Simulation summary

zinc-blende Si0.5Ge0.5, Pd replacing Si, an ordered alloy, charge -1, spin 1/2, about C1 symmetry, nucleus: Ge with 4 Si at 2.40 Å, 5.96 Å from the atom with the most spin by PBEsol on HSE06 geometries (remark: not the lowest state that a search found; the ground state is unsure; sensitive to the k-mesh) → net spin on the atom (in its Voronoi cell) 0.018 electrons
HfO2 (hafnium dioxide) in Pca2_1, #29, Y replacing Hf adjacent to C replacing O, charge 0, spin 1/2, on the O site with 4 Hf at a mean 2.18 Å, about C1 symmetry, nucleus: Hf with 6 O at 2.03 to 2.23 Å and 1 C at 2.21 Å, 2.21 Å from the atom with the most spin by DD-PBE0 on HSE06 geometries (remark: the electron may be partly the host's own) → net spin on the atom (in its Voronoi cell) -0.002 electrons
3C-SiC in F-43m, Mn on Si's site, 3C polytype, charge 0, spin 3/2, about Cs symmetry, nucleus: Si with 4 C at 1.88 to 1.89 Å, 3.09 Å from the atom with the most spin, mean of 2 alike, the lower in isotropic coupling's size of 2 such by r²SCAN on HSE06 geometries → net spin on the atom (in its Voronoi cell) 0.012 electrons
HfSiO4 in I41/amd, Ti on Hf's site next to a vacancy of O, charge -1, spin 1/2, about Cs symmetry, nucleus: Hf with 7 O at 2.09 to 2.27 Å, 3.63 Å from the atom with the most spin by DD-PBE0 on HSE06 geometries → net spin on the atom (in its Voronoi cell) -0.001 electrons
Si (elemental silicon), Te at a substitutional site adjacent to Te at a substitutional site, charge +1, spin 1/2, about C3v symmetry, nucleus: Si with 3 Si at 2.33 to 2.34 Å and 1 Te at 2.57 Å, with the most spin, mean of 3 alike by r²SCAN on HSE06 geometries (remark: probably depends on the cell's size) → net spin on the atom (in its Voronoi cell) 0.086 electrons
HfZrO4 in Pc, Y on Zr's site next to Y on Zr's site, polar orthorhombic phase, Hf and Zr in alternate (001) planes, charge -1, spin 1/2, about C1 symmetry, nucleus: Y with 7 O at 2.16 to 2.35 Å, part of the defect, 4.43 Å from the atom with the most spin by hybrid DFT (HSE06) (remark: this charge is never the stable one) → net spin on the atom (in its Voronoi cell) 0.000 electrons
wurtzite AlN in P63mc, Y on Al's site next to a vacancy of N, charge -2, spin 1/2, about Cs symmetry, nucleus: N with 4 Al at 1.86 to 1.99 Å, 3.53 Å from the atom with the most spin, mean of 2 alike by r²SCAN on HSE06 geometries → net spin on the atom (in its Voronoi cell) 0.069 electrons
zinc-blende InP in F-43m, Si on In's site next to a vacancy of P, charge +1, spin 1/2, about Cs symmetry, nucleus: P with 4 In at 2.55 to 2.57 Å, 6.27 Å from the atom with the most spin by r²SCAN on HSE06 geometries → net spin on the atom (in its Voronoi cell) 0.020 electrons